Calculated properties

SrRh3C in Pm-3m by r2SCAN -> average Sr Bader charge 1.26 e, average Rh Bader charge -0.14 e, average C Bader charge -0.84 e
La2Sc2As2O in No. 139 by r2SCAN -> d_NN(Sc–O) 2.15 Å, d_NN(La–O) 2.81 Å, d_NN(Sc–As) 2.91 Å
Sr2AgGaN in No. 11 by r2SCAN -> formation energy per atom -0.5 eV/atom
Na2TlScBr6 in No. 146 by r2SCAN+rVV10 -> density of states effective mass for electrons 8.6 m_0, electron effective density of states (Nc) at 300 K 6.3e+20 cm⁻³, gap to the next-higher conduction band 0.01 eV, hole effective mass m_h* 3.3 m_0, hole DOS effective mass 10 m_0, valence-band effective DOS at 300 K 8e+20 cm⁻³